Computed values

[r2SCAN+rVV10] slab model of the orthorhombic Pca21 ZrO₂ (001) surface (free-standing, 6 cation layers), polar direction c, 1×2 lateral cell, positive face capped with 2 OH⁻ and negative face with 2 H⁺, 2 Dy atoms on the Zr sublattice and 1 vacant O site per 53 Å² cell, dopants confined to the outermost cation layer of the negative-polarity face (remark: this method missed its lab check; the doped film is only metastable with the dopants in the middle; includes a rearrangement of a face with the dopants in the middle): Dy segregation energy relative to the film center, negative when favorable = -0.277 eV per Dy